When an In atom (neighbours O at 2.07, 2.09, 2.12, 2.18 and 2.22 Å; nearest metal Zn at 3.30 Å; 2.28 Å from the defect) at an O vacancy (charge +2; the missing O was bonded to 3 In and 1 Zn; nearest metals Zn at 2.1 Å, In at 2.2 Å, In at 2.3 Å, In at 2.3 Å and Ga at 3.4 Å) in amorphous oxide with a metal composition of In:Ga:Zn = 10:1:1 is calculated with LAK ΔSCF on r2SCAN geometries (remark: not checked against measurements; a learned potential made the glass; without the cell's charged background, about 0.2 eV higher per unit of positive charge), the ΔE_B(In 3d) with respect to the pristine-film In average is 0.25 eV.
When an In atom (with a share of the trapped electrons; neighbours O at 2.09, 2.15 and 2.18 Å; nearest metal Zn at 2.79 Å; 1.62 Å from the defect) at an O vacancy (charge 0; the missing O was bonded to 1 In, 1 Ga and 1 Zn; nearest metals In at 1.6 Å, Ga at 1.7 Å, Zn at 1.8 Å, In at 3.7 Å and Zn at 4.0 Å) in low-density amorphous InGaZnO4 (4.75 g/cm³) is calculated with HSE06 ΔSCF on r2SCAN geometries (remark: not checked against measurements; a learned potential made the glass), the ΔE_B(In 3d) with respect to the pristine-film In average is 0.15 eV.
We ran r2SCAN ΔSCF on an In atom (neighbours O at 2.09, 2.12, 2.20 and 2.20 Å; H at 1.73 Å; nearest metal In at 3.07 Å; 1.73 Å from the defect) at interstitial H (charge -1; as H on metal; nearest metals In at 1.7 Å, In at 2.0 Å, In at 3.0 Å, In at 3.1 Å and In at 3.1 Å) in amorphous In2O3 (remark: not checked against measurements; a learned potential made the glass; usually not the lowest form at this charge; includes a lasting rearrangement of the glass; without the cell's charged background, about 0.2 eV higher per unit of positive charge) and found that its ΔE_B(In 3d) with respect to the pristine-film In average is 0.23 eV.
We ran HSE06 ΔSCF on r2SCAN geometries on the metal atom (of those within 4 Å) whose 1s level changes most at an O vacancy (charge +2) in amorphous In-Zn mixed oxide with a molar In-to-Zn ratio of 5:1 (remark: not checked against measurements; a learned potential made the glass; without the cell's charged background, about 0.2 eV higher per unit of positive charge; some sites aren't minima in HSE06; some sites include a lasting rearrangement of the glass) and found that its average In 3d binding energy shift for 7 sites occupied by In, with respect to the In average in the defect-free film is 0.44 eV, its ΔE_B(In 3d) relative to the In average in the defect-free film (minimum of 7 In sites) is -0.06 eV and its In 3d core-level binding energy shift relative to the In average in the defect-free film (maximum over 7 sites where the atom is In) is 0.65 eV.
We ran r2SCAN ΔSCF on an In atom (with a share of the trapped electrons; neighbours O at 2.18, 2.25 and 2.27 Å; nearest metal Zn at 2.56 Å; 3.16 Å from the defect) at an O vacancy holding one H (charge -1; as H on metal; the missing O was bonded to 2 In and 2 Zn; nearest metals Zn at 1.9 Å, In at 2.1 Å, In at 2.1 Å, Zn at 2.5 Å and In at 3.2 Å) in amorphous oxide with a metal composition of In:Ga:Zn = 5:1:6 (remark: not checked against measurements; a learned potential made the glass; it may ionize in a larger cell; metals trap two of the electrons, and in HSE06 such forms are almost never as stable as charge +1; without the cell's charged background, about 0.2 eV higher per unit of positive charge) and found that its ΔE_B(In 3d) with respect to the pristine-film In average is -0.39 eV.
When an In atom (neighbours O at 2.04, 2.12, 2.12 and 2.31 Å; H at 1.87 Å; nearest metal Zn at 3.19 Å; 1.87 Å from the defect) at an O vacancy holding one H (charge +1; as H on metal; the missing O was bonded to 3 In and 1 Zn; nearest metals In at 2.0 Å, In at 2.2 Å, Zn at 2.3 Å, In at 2.4 Å and Zn at 3.2 Å) in amorphous oxide with a metal composition of In:Ga:Zn = 4:1:1 is calculated with LAK ΔSCF on r2SCAN geometries (remark: not checked against measurements; a learned potential made the glass; without the cell's charged background, about 0.2 eV higher per unit of positive charge), the ΔE_B(In 3d) with respect to the pristine-film In average is 0.19 eV.
When an In atom (with a share of the trapped electrons; neighbours O at 2.12, 2.32, 2.37, 2.42 and 2.51 Å; nearest metal In at 2.93 Å; 1.87 Å from the defect) at an O vacancy holding one H (charge -1; as H on metal; the missing O was bonded to 3 In; nearest metals In at 1.7 Å, In at 1.9 Å, In at 2.4 Å, Ga at 3.4 Å and In at 3.4 Å) in amorphous In-Ga mixed oxide with a molar In-to-Ga ratio of 1:1 is calculated with HSE06 ΔSCF on r2SCAN geometries (remark: not checked against measurements; a learned potential made the glass; metals trap two of the electrons, and in HSE06 such forms are almost never as stable as charge +1; without the cell's charged background, about 0.2 eV higher per unit of positive charge), the ΔE_B(In 3d) with respect to the pristine-film In average is -0.24 eV.
When an In atom (with a share of the trapped electrons; neighbours O at 2.01, 2.10 and 2.22 Å; nearest metal Ga at 2.49 Å; 2.19 Å from the defect) at an O vacancy (charge 0; the missing O was bonded to 1 In and 2 Ga; nearest metals Ga at 1.6 Å, Ga at 1.8 Å, In at 2.2 Å, Ga at 3.2 Å and Ga at 3.5 Å) in amorphous In-Ga oxide (In:Ga = 1:2) is calculated with HSE06 ΔSCF on r2SCAN geometries (remark: not checked against measurements; a learned potential made the glass), the ΔE_B(In 3d) with respect to the pristine-film In average is -0.28 eV.